Simulation summary

We ran HSE06 hybrid DFT on the complex formed by substitutional indium on the tin site and substitutional indium on the tin site in rutile tin dioxide (lowest formation energy configuration for each q) (remark: the supercell may bias an open shell's anisotropy; not checked against measurements) and found that its formation energy change ΔE_form of the defect in charge state 0 for a -1.5% hydrostatic change in cell volume is 206 meV, its formation energy change ΔE_form of the defect in charge state 0 for a +1.5% hydrostatic change in cell volume is -204 meV, its formation enthalpy change of the defect in charge state 0 with -2% equibiaxial strain in the (001) plane is 301 meV, its formation enthalpy change of the defect in charge state 0 with +2% equibiaxial strain in the (001) plane is -283 meV, its ΔE_form (-1% strain, uniaxial stress ∥ [100], q = 0, most stable orientation) is 25 meV and its ΔE_form (+1% strain, uniaxial stress ∥ [100], q = 0, most stable orientation) is -36 meV.
We ran r2SCAN meta-GGA on a Zn atom (bonded to 4 O; 2.83 Å from the defect) at an O vacancy holding one H (charge +1; as H on metal; the missing O was bonded to 2 In and 1 Zn; nearest metals In at 2.1 Å, Zn at 2.5 Å, Zn at 2.6 Å, In at 2.7 Å and Zn at 3.2 Å) in amorphous In-Ga-Zn oxide (In:Ga:Zn = 2:1:2) (remark: such values missed their lab check; a learned potential made the glass) and found that its ⁶⁷Zn NMR quadrupolar coupling parameter C_Q is -23.3 MHz and its EFG asymmetry parameter η is 0.50.
When a single nitrogen vacancy near the interface of fully strained Al0.25Ga0.75N on (0001)-oriented GaN (1.0 Å into the Al0.25Ga0.75N from interface 1, the Ga face, (0001), of GaN against Al0.25Ga0.75N) is calculated with HSE06 hybrid DFT (remark: one site in one model; shallow levels aren't counted), the equilibrium charge state with EF = E_VBM of GaN is 3 e and the lowest-energy charge state with the Fermi level at the GaN CBM is -1 e.
When the reaction Si-O + HCl → Si-Cl + H-O of one molecule with one Si-O bond in borosilicate glass with a 4:15 molar ratio of boron to silicon (model composition Si30B8O72) (attack at the Si of one SiO4 unit, 1.62 Å bond taken as typical, leaving O shared by 2 Si with a bridging angle of 130°) is calculated with r2SCAN on r2SCAN+rVV10 geometries (remark: barely checked against measurements; the glass is a bond-switching model; probably about 0.2 eV too low, to judge by coupled cluster on molecules; the highest of 2 saddles), the relative TS energy ΔETS (w.r.t. the gas-phase reactant and guest-free glass) is 1.83 eV and the activation energy Ea from the lowest-energy pre-reaction state at the bond is 0.91 eV.
When an O atom (bonded to 3 In; 3.11 Å from the defect) at an O vacancy holding two H (charge +2; as one H on metal and a hydroxyl; the missing O was bonded to 2 In and 1 Ga; nearest metals Ga at 1.9 Å, In at 2.2 Å, In at 2.2 Å, In at 3.4 Å and In at 3.7 Å) in amorphous In-Ga mixed oxide with a molar In-to-Ga ratio of 2:1 is calculated with HSE06 on r2SCAN geometries (remark: such values missed their lab check; a learned potential made the glass), the C_Q(¹⁷O) is 3.51 MHz.
We ran harmonic transition-state theory on r2SCAN+rVV10//rev-vdW-DF2 on the reaction of adsorbed cyclo[C(CH3)(O)CHCHCHCH] with adsorbed O to adsorbed cyclo[C(CH3)(O)CHCCHCH] and OH on Rh(100) (remark: the same calculation in rev-vdW-DF2 missed its lab check on barriers) and found that its log10 of the site-normalized forward rate constant in s⁻¹ at unit coverages, 200 °C is -2.2, its log10 of the site-normalized forward rate constant in s⁻¹ at unit coverages, 300 °C is 0.4, its log10 of the site-normalized forward rate constant in s⁻¹ at unit coverages, 400 °C is 2.2 and its log10 of the site-normalized backward rate constant in s⁻¹ at unit coverages, 300 °C is 3.9.
We ran HISS on Si on Ga's site with added H near the interface of Al2O3 on cation-terminated In0.5Ga0.5As(001) (3.7 Å into the In0.5Ga0.5As from interface 1, its upper cation-terminated (001) face against Al2O3) (remark: one site in one model; not checked against measurements) and found that its dissociation energy for release of a free H atom, defect charge q = +1 in both initial and final states is 0.95 eV and its H removal energy referenced to the free atom at EF = Ev + Eg of In0.5Ga0.5As (positive if bound) is 1.66 eV.
When the aqueous cleavage of the Si-Ge bond of Si(GeH3)(OH)2-GeH3 (a cluster model of SiGe) by HF (1 further explicit water, etchant at 1 mol/L, associative path) is calculated with B3LYP-D4/C-PCM (remark: this method missed its lab check; ωB97M-V's barriers for Ge and SiGe are far above those from measured etch rates), the free energy difference at 25 °C between the two points that fix the ωB97M-V barrier (upper minus lower) is 88.3 kJ mol⁻¹.
When the reaction SiH2Cl2* → SiHCl2* + H* on Co/Si-terminated CoSi(100) precovered with 8.5 Cl per nm² (1.17 nm² cell) is calculated with harmonic transition-state theory on optB88-vdW//rev-vdW-DF2 (remark: the same calculation in rev-vdW-DF2 missed its lab check on clean surfaces' barriers; the surface itself rearranges; it may split as it lands; getting through the layer probably has a higher barrier), the log10 of the forward rate constant in s⁻¹ at 200 °C is -0.8, the log10 of the forward rate constant in s⁻¹ at 300 °C is 1.4 and the log10 of the forward rate constant in s⁻¹ at 400 °C is 2.9.
When an O atom (bonded to 4 In; 2.98 Å from the defect) at an O vacancy holding one H (charge +1; as H on metal; the missing O was bonded to 4 In; nearest metals In at 2.3 Å, In at 2.4 Å, In at 2.5 Å, In at 2.6 Å and In at 3.5 Å) in amorphous In2O3 (a-In2O3) is calculated with r2SCAN meta-GGA (remark: such values missed their lab check; a learned potential made the glass), the C_Q(¹⁷O) is -2.84 MHz and the EFG asymmetry parameter η is 0.85.
When the CH3CH2CH2* → CH3CH2CH* + H* step on the (001) face of Al/Cu-terminated η2-CuAl, indexed with b < c < a is calculated with harmonic transition-state theory on r2SCAN+rVV10//rev-vdW-DF2 (remark: the same calculation in rev-vdW-DF2 missed its lab check on barriers; the barrier may be too low, as DFT didn't follow the whole path), the log10 of the forward rate constant in s⁻¹ at 200 °C is -5.4, the log10 of the forward rate constant in s⁻¹ at 300 °C is -2.2, the log10 of the forward rate constant in s⁻¹ at 400 °C is 0.0 and the log10 of the site-normalized backward rate constant in s⁻¹ at unit coverages, 300 °C is 3.3.
We ran rev-vdW-DF2 on the band of the symmetric C-H stretch of CH3 bonded to Si (3 modes per cell) at the reacting site after the step SiMe3(NMe2) → SiMe3* + NMe2* on Ru(0001) + 1/4 ML O (hcp hollows, 2×2) (simulation cell of 1.0 nm²) (remark: such values missed their lab check in r2SCAN+rVV10; the product may have lower forms) and found that its intensity-weighted mean harmonic frequency is 2929 cm^-1.